formula, symmetry, system, functional, remark, result, lab value
ordered Ge₀.₅Si₀.₅O₂, "Cmmm, No. 65", -, r2SCAN meta-GGA, -, lowest optical phonon at the zone centre (negative if imaginary) 194.7 cm⁻¹, -
perovskite RbMnF₃, "Pm3̄m, No. 221", -, DFT (PBE), not the ground state, density 4.124 g/cm³; mean distance to the nearest neighbour 2.328 Å; lattice constant a 4.300 Å; mean distance from the Rb site to its 12 nearest neighbours 3.040 Å, "density 4.3 g/cm³ (298 K, X-ray density), a = 4.242 Å (cubic perovskite)"
Pt-Ni-Ga compound PtNi₃Ga₄, "Cmmm, No. 65", -, DFT (PBE), -, density of states within about 0.2 eV of the Fermi level 0.429 states/eV per atom, -
Sr2CaHf2O7, I4mm, -, r2SCAN meta-GGA, doubtful: it includes the strain energy of another functional's geometry, energy of formation -3.6 eV/atom, -
strontium scandium niobium oxide (Sr₂ScNbO₆), "Amm2, No. 38", -1.5% biaxial strain in the (010) plane, DFT (PBEsol), -, "energy relative to the unstrained cell 5.719 meV/atom; mean in-plane stress, positive in tension -4.451 GPa", -
CsCl-type NiGa, -, -, RPBE, -, energy of formation -0.3 eV/atom, formation enthalpy -91 kJ/mol (B2)
ZrHfSi2O8, Imm2, -, DFT-LDA, -, hole mass (harmonic mean over directions) 1.740 m_e, -
K₂ReCl₃Br₃, "R3m, No. 160", +1.5% shear strain between [0001] and [1-100], MACE-MPA-0 (machine-learned potential), -, energy relative to the unstrained cell 0.086 meV/atom; shear stress 0.081 GPa, -
Sn₂Si₅Ge₇, "Imm2, No. 44", Imm2 order with 29% unlike pairs, PET-OMAD-S (machine-learned potential), -, elastic Debye temperature 330.7 K, -
In4As3P, P-43m, +1.5% uniaxial strain along [001], AM05, -, volume 28 Å³/atom, -
cubic Y₂O₃, "Ia3̄, No. 206", +2.4% biaxial strain in the (001) plane, MACE-MPA-0 (machine-learned potential), -, "energy relative to the unstrained cell 11.39 meV/atom; mean in-plane stress, positive in tension 4.866 GPa", -
lanthanum aluminum ruthenium oxide (La₂AlRuO₆), "P4/mmm, No. 123", -, PET-OMat-S (machine-learned potential), -, elastic constant C44 30.35 GPa; Poisson's ratio (Hill average) 0.355; longitudinal speed of sound in a polycrystal 6.133 km/s; transverse speed of sound in a polycrystal 2.907 km/s; elastic Debye temperature 427.3 K, -
Ga₃Al₂P₄As, "Cm, No. 8", +3% uniaxial strain along [001], HSE06@PBE, -, calculated smallest direct gap 2.446 eV, -
CaH₂O₂, -, "2D slab, -1.5% biaxial strain in its plane", DFT (PBE), -, "energy relative to the unstrained cell 2.558 meV/atom; mean in-plane stress, positive in tension -0.968 N/m", -
yttrium scandium indium nitride (YScInN₃), "I4mm, No. 107", +3% biaxial strain in the (110) plane, r2SCAN meta-GGA, -, calculated smallest direct gap 0.928 eV, -
L12-ordered Fe₃Pt, -, -, MS2, -, density of states within about 0.2 eV of the Fermi level 1.008 states/eV per atom; mean Fermi velocity 3.275 10⁵ m/s; spin polarisation near the Fermi level -64.06 %; largest spin moment on one atom 2.801 μB, "ordered moment 2.7 μB (Cu3Au type, for Fe, 4.2 K, atomically ordered)"
barium titanium hafnium oxide (BaTi₂HfO₆), "R32, No. 155", -, SevenNet-0 (machine-learned potential), -, volume 12 Å³/atom, -
ScSi₂TaO₈, "I4̄m2, No. 119", -, LAK, -, mean electron mass 1.86 m_e, -
1T-PtSe₂, -, -, vdW-DF-cx, -, lowest optical phonon at the zone centre (negative if imaginary) 166.9 cm⁻¹, -
lithium tantalum niobium oxide (Li₂TaNbO₆), "C2/m, No. 12", "+2.4% uniaxial strain along [100], other dimensions held", DFT (PBEsol), doubtful, mean electron mass 4.03 m_e, -
ordered FeSn₀.₅Si₀.₅, "P6̄m2, No. 187", at 9 GPa, r2SCAN meta-GGA, -, density of states within about 0.4 eV of the Fermi level 0.601 states/eV per atom; spin polarisation near the Fermi level -21.24 %; largest spin moment on one atom 1.896 μB, -
cesium silver fluoride (CsAgF₂), "P4/mmm, No. 123", -, GW (G0W0 from PBE), -, calculated band gap 3.6 eV, -
3C-Ag, -, -, GFN1-xTB (tight binding), -, bulk modulus 113 GPa, bulk modulus 105 GPa
YSc2AlN4, R-3m, -, DFT (PBEsol), -, energy of formation -1.7 eV/atom, -
arsenopyrite FeAsS, -, -, r2SCAN meta-GGA, doubtful, hole mass (harmonic mean over directions) 1.967 m_e, -
rock-salt ZrC, Fm-3m, +4.5% uniaxial strain along [001], DFT (PBE), -, lowest optical phonon at the zone centre (negative if imaginary) 297.1 cm⁻¹, -
samarium titanium aluminum oxide (Sm₂TiAlO₆), "P4/mmm, No. 123", at 1.5 GPa, MACE-MPA-0 (machine-learned potential), -, volume 11 Å³/atom, -
TiNbAlC, P-6m2, "+3% uniaxial strain along [0001], other dimensions held", PET-MAD-S 1.6 (machine-learned potential), -, lowest optical phonon at the zone centre (negative if imaginary) 84.85 cm⁻¹, -
Ca₃SbPO₈, "R3m, No. 160", -, DFT (PBEsol), -, mean electron mass 0.46 m_e, -
GaAlNAs, "Pmm2, No. 25", +1.5% biaxial strain in the (001) plane, PET-OMat-S (machine-learned potential), -, volume 17 Å³/atom, -
TiSiO₄, "Cmmm, No. 65", -, DFT (PBE), -, lowest optical phonon at the zone centre (negative if imaginary) 25.88 cm⁻¹, -
B2 ZrRu, "Pm3̄m, No. 221", -, SevenNet-0 (machine-learned potential), -, energy of formation -0.6 eV/atom, formation enthalpy -150 kJ/mol (calorimetry)